Computed values

r²SCAN run on orthorhombic Sr3Al2O5Cl2 [P2_12_12_1] finished: formation energy per atom = -3.21 eV per atom
r²SCAN run on tetragonal LaRhPdSb2 [P4/nmm] finished: number of 4d electrons per palladium atom in filled states = 9.3, normalized first moment of the occupied Pd 4d projected density of states about EF = -3.11 eV, number of 5s electrons per antimony atom in filled states = 1.5, normalized first moment of the occupied Sb 5s projected density of states about EF = -10.04 eV, number of 5p electrons per antimony atom in filled states = 3.3, normalized first moment of the occupied Sb 5p projected density of states about EF = -3.60 eV
r²SCAN run on tetragonal YbCoIn5 [P4/mmm] finished: ρλ figure of merit along the worst transport axis = 28.0 ×10⁻¹⁶ Ω m²
r²SCAN run on Pd3Au8 [C2/m] finished: plasma frequency = 6.21 eV, root-mean-square Fermi velocity = 9.79 ×10⁵ m/s, product of resistivity and mean free path = 13.0 ×10⁻¹⁶ Ω m², min. plasma freq. = 5.75 eV, ħω_p (max) = 7.00 eV, figure of merit ρλ along the optimal transport axis = 10.5 ×10⁻¹⁶ Ω m²